Relaxed structures from a DFT study of these cases:
- bulk polar (Pca21) Hf0.5Zr0.5O2; ordered alloy, stress-free
- bulk rock-salt TaN; stress-free
- a shorted capacitor of polar (Pca21) Hf0.5Zr0.5O2 (001) between Ta-ended TaN(111) electrodes; 8 cation planes thick, ordered alloy, rock-salt TaN strained to fit the film, abrupt single-domain model

They can include metastable forms, forms that only their symmetry keeps from distorting, and reference structures, such as a clean host or a free molecule. Many lattices were held, and may come from another functional. Learned potentials proposed many of the starting structures, and made any amorphous part.

A periodic stack of film and electrode (3 F, 24 Hf, 30 N, 93 O, 40 Ta and 24 Zr atoms), relaxed in r2SCAN+rVV10 with its third lattice vector free:
214
Lattice="5.2453 0 0 0.0046 15.1053 0 -0.753 -0.7798 31.0768" pbc="T T T"
Hf 5.131 10.483 0.013
Hf 0 5.445 0.122
O 3.447 1.33 0.693
O 0.817 2.047 0.705
O 3.486 6.464 0.708
O 0.866 7.1 0.708
O 3.397 11.4 0.72
O 0.802 12.079 0.709
O 4.132 4.028 1.115
O 4.095 14.046 1.067
O 1.434 14.527 1.109
O 1.51 4.428 1.192
O 4.121 9.064 1.178
O 1.453 9.454 1.166
Zr 2.858 0.366 2.46
Hf 0.252 3.047 2.486
Zr 2.877 5.417 2.51
Hf 0.251 8.121 2.51
Zr 2.855 10.467 2.501
Hf 0.226 13.134 2.451
O 4.671 6.375 3.148
O 4.622 1.364 3.173
O 1.999 2.078 3.158
O 2.014 7.128 3.163
O 4.631 11.437 3.18
O 1.979 12.17 3.16
O 3.941 4.022 3.707
O 1.298 4.43 3.728
O 3.942 9.056 3.719
O 1.29 9.477 3.727
O 3.929 14.096 3.677
O 1.279 14.509 3.691
Hf -0.099 0.362 4.994
Zr 2.527 3.047 5.02
Hf -0.088 5.386 5.013
Zr 2.532 8.086 5.026
Hf -0.099 10.437 5.013
Zr 2.52 13.126 5.003
O 3.381 6.344 5.637
O 3.372 11.392 5.64
O 3.381 1.322 5.651
O 0.752 2.071 5.682
O 0.745 7.107 5.667
O 0.753 12.147 5.681
O 4.094 9.052 6.249
O 1.447 9.469 6.246
O 4.097 14.088 6.233
O 1.452 14.512 6.239
O 4.095 4.01 6.259
O 1.449 4.433 6.263
Zr 2.863 0.377 7.534
Hf 0.249 3.067 7.544
Zr 2.873 5.393 7.549
Hf 0.24 8.093 7.526
Zr 2.861 10.443 7.531
Hf 0.246 13.146 7.522
O 2.027 7.14 8.135
O 4.647 1.347 8.189
O 2.019 2.111 8.174
O 4.647 6.368 8.189
O 4.649 11.42 8.171
O 2.018 12.182 8.159
O 3.954 4.011 8.803
O 1.308 4.445 8.805
O 3.945 9.057 8.76
O 1.302 9.472 8.758
O 3.95 14.098 8.769
O 1.303 14.52 8.775
Zr 2.534 8.064 10.039
Hf -0.086 10.429 10.023
Zr 2.533 13.135 10.049
Hf -0.1 0.372 10.053
Zr 2.516 3.062 10.091
Hf -0.111 5.373 10.078
O 0.725 7.122 10.647
O 3.36 1.311 10.671
O 0.736 2.096 10.716
O 3.359 6.324 10.678
O 3.38 11.385 10.651
O 0.754 12.153 10.695
O 4.097 9.049 11.264
O 1.449 9.463 11.263
O 4.093 14.089 11.3
O 1.452 14.517 11.297
O 4.071 3.998 11.357
O 1.427 4.449 11.356
Hf 0.233 8.063 12.521
Zr 2.873 10.415 12.523
Hf 0.262 13.158 12.549
Zr 2.86 0.392 12.588
Hf 0.261 3.08 12.624
Zr 2.884 5.375 12.642
O 2.048 7.169 13.085
O 4.685 1.307 13.17
O 2.044 2.141 13.192
O 4.691 6.312 13.169
O 4.66 11.423 13.183
O 2.045 12.171 13.167
O 3.954 9.048 13.764
O 1.306 9.463 13.766
O 3.975 14.083 13.829
O 1.324 14.507 13.823
O 3.981 3.963 13.921
O 1.328 4.451 13.926
Zr 2.489 8.057 15.004
Hf -0.083 10.437 15.005
Zr 2.58 13.055 15.033
Hf -0.118 0.388 15.057
Zr 2.503 3.057 15.199
Hf -0.146 5.347 15.167
O 3.296 6.278 15.497
O 3.33 1.274 15.584
O 0.742 7.091 15.601
O 0.68 2.14 15.679
O 3.401 11.332 15.686
O 0.788 12.156 15.684
O 4.103 8.962 16.242
O 1.383 9.5 16.299
O 1.421 14.522 16.325
O 4.099 14.066 16.422
O 1.335 4.472 16.534
O 3.956 4.001 16.569
Hf 0.253 8.123 17.521
Hf 0.413 13.229 17.534
Zr 2.809 0.24 17.591
Zr 2.761 5.618 17.633
Zr 2.98 10.054 17.566
Hf 0.266 3.13 17.687
F 4.767 1.061 17.902
O 4.685 6.303 17.903
O 2.258 7.721 17.866
O 1.957 2.038 18.041
F 1.589 11.521 18.039
F 4.219 11.849 18.033
Ta 4.67 6.436 19.948
Ta 2.068 7.895 19.952
Ta 4.56 0.382 20.11
Ta 1.98 1.877 20.081
Ta 4.522 9.379 20.199
Ta 1.842 11.006 20.179
Ta 4.383 12.458 20.179
Ta 1.877 14.01 20.16
Ta 1.996 4.91 20.344
Ta 4.522 3.365 20.492
N 0.31 7.876 21.301
N 0.187 5.037 21.39
N 0.141 10.971 21.425
N 0.098 13.956 21.381
N 0.254 1.785 21.463
N 2.79 6.491 21.531
N 2.687 9.468 21.522
N 2.725 0.355 21.563
N 2.667 3.295 21.624
N 2.672 12.477 21.634
Ta 3.711 4.907 22.714
Ta 3.691 1.84 22.795
Ta 0.868 3.408 22.79
Ta 0.864 6.473 22.786
Ta 3.789 7.955 22.761
Ta 0.826 9.399 22.75
Ta 3.702 10.964 22.797
Ta 0.807 12.482 22.824
Ta 0.81 0.31 22.85
Ta 3.76 13.963 22.883
N 1.896 4.92 23.922
N 1.922 7.957 23.927
N 1.864 10.946 23.927
N 1.841 1.87 23.962
N 1.877 13.954 24.019
N 4.355 3.391 24.183
N 4.363 6.388 24.188
N 4.35 9.445 24.239
N 4.32 0.397 24.318
N 4.362 12.443 24.326
Ta 2.513 3.407 25.385
Ta 0.174 4.878 25.373
Ta 2.5 6.433 25.369
Ta 0.161 7.917 25.398
Ta 2.507 9.453 25.378
Ta 0.177 10.908 25.411
Ta 2.495 12.452 25.423
Ta 2.46 0.396 25.475
Ta 0.145 1.91 25.466
Ta 0.133 14.015 25.503
N 3.508 4.895 26.764
N 3.502 7.927 26.804
N 3.532 10.886 26.801
N 3.47 1.898 26.857
N 0.857 3.382 26.921
N 0.888 6.424 26.88
N 0.885 9.409 26.914
N 0.899 12.441 26.918
N 3.467 14.016 26.877
N 0.847 0.404 27
Ta 2.591 3.441 28.191
Ta -0.006 4.931 28.164
Ta 2.66 6.445 28.184
Ta 0.011 7.898 28.233
Ta 2.619 9.418 28.208
Ta 0.047 10.955 28.236
Ta 2.684 12.414 28.229
Ta 2.632 0.416 28.31
Ta -0.05 1.913 28.313
Ta -0.013 13.954 28.312
O 3.534 4.906 29.411
O 3.601 10.809 29.464
O 3.418 2.042 29.557
O 0.721 3.517 29.615
O 3.489 7.974 29.59
O 0.763 9.341 29.615
Hf 4.437 -0.406 31.042
Zr 1.768 2.149 31.032
Zr 1.75 12.337 31.017
Zr 1.823 7.321 31.069

A periodic stack of film and electrode (3 F, 24 Hf, 30 N, 93 O, 40 Ta and 24 Zr atoms), relaxed in r2SCAN+rVV10 with its third lattice vector free:
214
Lattice="5.2453 0 0 0.0046 15.1053 0 0.19 -7.107 30.9555" pbc="T T T"
Hf 5.055 0.007 0.016
Zr 2.526 12.573 0.166
O 3.379 5.945 0.599
O 0.756 6.584 0.65
O 3.359 0.917 0.7
O 0.772 1.552 0.736
O 0.808 11.589 0.732
O 3.44 11.012 0.863
O 1.365 3.989 1.03
O 1.36 9.012 1.034
O 4.033 3.53 1.059
O 4.021 8.558 1.104
O 1.404 14.044 1.102
O 4.077 13.629 1.191
Hf 0.13 2.627 2.433
Zr 2.768 4.959 2.381
Hf 0.155 7.608 2.397
Zr 2.767 -0.06 2.497
Zr 2.755 9.902 2.479
Hf 0.149 12.606 2.498
O 1.891 1.626 3.148
O 4.537 5.928 3.114
O 1.915 6.647 3.111
O 4.54 0.913 3.159
O 4.529 10.951 3.227
O 1.926 11.665 3.152
O 3.822 3.575 3.642
O 1.19 3.98 3.64
O 3.842 8.568 3.687
O 1.181 8.98 3.667
O 3.835 13.638 3.708
O 1.188 14.018 3.682
Hf 5.054 4.925 4.943
Hf 5.06 -0.116 4.982
Zr 2.438 2.585 4.97
Zr 2.43 7.594 4.98
Hf 5.055 9.938 4.997
Zr 2.449 12.631 4.998
O 3.291 0.851 5.626
O 3.291 5.879 5.615
O 0.657 6.623 5.647
O 0.668 1.592 5.652
O 3.297 10.912 5.664
O 0.669 11.652 5.671
O 1.364 -1.085 6.223
O 4.013 3.543 6.193
O 1.361 3.96 6.192
O 3.999 8.562 6.231
O 1.363 8.983 6.223
O 4.017 13.612 6.236
Zr 2.779 -0.117 7.509
Hf 0.151 2.583 7.481
Zr 2.773 4.927 7.489
Hf 0.155 7.621 7.501
Zr 2.776 9.955 7.523
Hf 0.159 12.648 7.51
O 1.927 1.621 8.126
O 1.927 6.659 8.136
O 4.552 0.868 8.171
O 4.554 5.903 8.154
O 4.557 10.932 8.18
O 1.93 11.692 8.154
O 3.852 3.544 8.723
O 1.208 3.958 8.723
O 3.855 -1.497 8.766
O 1.212 -1.076 8.76
O 3.859 8.573 8.762
O 1.208 8.994 8.764
Hf 5.056 -0.141 10.029
Zr 2.448 2.557 10.002
Hf 5.063 4.916 9.996
Zr 2.433 7.616 10.034
Hf 5.049 9.945 10.04
Zr 2.434 12.635 10.046
O 0.658 1.593 10.648
O 3.28 5.866 10.632
O 3.289 0.826 10.67
O 0.656 6.635 10.678
O 3.267 10.888 10.656
O 0.64 11.678 10.674
O 4.009 3.535 11.243
O 1.367 3.946 11.237
O 3.996 -1.513 11.3
O 1.348 -1.079 11.301
O 3.987 8.561 11.298
O 1.349 8.995 11.297
Hf 0.16 2.568 12.486
Zr 2.771 4.927 12.509
Hf 0.165 7.637 12.546
Hf 0.156 -2.478 12.563
Zr 2.798 -0.151 12.57
Zr 2.778 9.96 12.585
O 1.949 1.621 13.122
O 4.577 5.879 13.132
O 4.599 10.861 13.135
O 1.967 11.738 13.118
O 4.597 0.839 13.185
O 1.935 6.658 13.168
O 3.88 -1.54 13.84
O 1.235 -1.073 13.846
O 3.873 3.53 13.759
O 1.218 3.93 13.751
O 3.877 8.534 13.843
O 1.219 8.996 13.842
Zr 2.478 2.529 14.971
Hf 5.063 4.942 14.977
Zr 2.371 -2.47 15.098
Hf 5.038 -0.156 15.074
Zr 2.425 7.594 15.092
Hf 5 9.915 15.088
O 0.563 -3.396 15.541
O 3.19 10.836 15.487
O 3.278 0.793 15.555
O 3.304 5.863 15.605
O 0.739 1.542 15.747
O 0.64 6.636 15.694
O 4.032 3.56 16.313
O 1.348 3.975 16.255
O 3.901 -1.521 16.39
O 1.261 8.995 16.388
O 1.22 -1.031 16.468
O 3.887 8.502 16.457
Hf 0.258 2.645 17.436
Hf 5.309 -2.507 17.542
Zr 2.779 4.802 17.532
Hf 0.214 7.651 17.605
Zr 2.676 10.004 17.553
Zr 2.824 -0.258 17.682
O 1.997 -3.156 17.859
O 4.608 10.691 17.854
O 3.995 1.344 18.015
O 1.801 6.452 18.1
O 4.447 6.053 18.548
O 1.144 1.395 18.946
Ta 4.543 -4.506 19.895
Ta 1.938 -3.073 19.912
Ta 4.345 1.551 19.993
Ta 1.856 3.196 19.959
Ta 4.413 4.517 20.068
Ta 1.849 6.109 20.121
Ta 4.414 -1.587 20.228
Ta 4.365 7.493 20.292
Ta 1.839 9.081 20.251
Ta 1.826 -0.057 20.379
N 0.196 -3.096 21.35
N 5.186 0.057 21.302
N 5.363 2.98 21.27
N 5.267 9.127 21.325
N 2.646 1.583 21.444
N 0.179 5.955 21.369
N 2.684 -4.488 21.473
N 2.594 -1.566 21.517
N 2.663 4.502 21.523
N 2.547 7.557 21.617
Ta 3.632 -2.967 22.668
Ta 0.764 1.496 22.713
Ta 3.602 6.072 22.667
Ta 0.704 7.552 22.735
Ta 3.643 9.084 22.737
Ta 0.783 -4.562 22.794
Ta 0.76 -1.481 22.78
Ta 3.588 0.005 22.756
Ta 3.697 2.9 22.759
Ta 0.795 4.428 22.787
N 1.8 -2.993 23.882
N 1.782 6.029 23.945
N 1.807 8.989 23.941
N 1.818 0.039 24.03
N 1.832 2.929 23.965
N 4.186 -4.47 24.106
N 4.221 4.505 24.089
N 4.244 -1.542 24.192
N 4.243 7.545 24.193
N 4.394 1.443 24.272
Ta 2.363 -4.515 25.34
Ta 5.238 5.973 25.311
Ta 5.268 9.159 25.256
Ta 5.275 -3.093 25.361
Ta 2.425 -1.583 25.404
Ta 5.358 -0.177 25.387
Ta 5.355 3.102 25.414
Ta 2.439 4.471 25.401
Ta 2.474 7.524 25.422
Ta 2.57 1.555 25.507
N 3.408 -5.986 26.592
N 3.503 -0.109 26.615
N 3.448 5.981 26.649
N 0.614 7.682 26.602
N 3.433 -3.127 26.655
N 0.783 1.437 26.701
N 3.586 2.97 26.734
N 0.733 -4.55 26.835
N 0.689 -1.743 26.834
N 1.175 4.073 27.108
Ta 1.565 6.165 27.613
Ta 4.524 4.507 27.674
Ta 1.682 -0.204 27.88
Ta 4.226 7.673 27.949
Ta 1.626 -6.046 28.025
Ta 4.219 -4.59 28.109
Ta 4.218 -1.639 28.071
Ta 4.357 1.264 28.064
Ta 1.641 -3.105 28.174
Ta 1.832 2.537 28.302
F 2.317 4.765 29.191
O 0.85 7.333 29.224
O 3.416 -3.11 29.438
O 3.454 2.223 29.677
F 4.705 4.739 29.742
F 3.566 6.962 29.814
Hf 5.257 -2.116 30.836
Zr 2.628 0.448 30.758
Zr 2.62 -4.558 30.861
Hf 5.219 2.866 30.887
